Formula & Functional & Remark & Result \\
\hline
film of hexagonal Ti$_2$AlC(0001) on monoclinic As$_2$Te$_3$(100) & r²SCAN+rVV10 with HSE06 band edges & this method failed a lab check: a barrier's change between two metals on one substrate & Φ$_{Bn}$ 0.56 eV; Φ$_{Bp}$ 0.10 eV \\
film of cubic Bi$_2$Sn$_2$O$_7$(110) on cubic LaAlO$_3$(110) & r²SCAN+rVV10 & - & ideal work of separation 1.25 J/m^2; closest atomic contact across the interface 1.87 Å; interfacial dipole shift -0.89 eV \\
crystalline MoV on amorphous HfSiO4 with 2 O/nm² between them & r2SCAN meta-GGA & a learned potential made the glass & work function Φ of the detached electrode 4.692 eV; unrelaxed work of adhesion 1.797 J/m^2 \\
film of cubic ErAuSn(100) on cubic BaZrO$_3$(100) & r²SCAN+rVV10 & - & ideal work of separation 1.08 J/m^2; closest atomic contact across the interface 2.27 Å; interfacial dipole shift 1.80 eV \\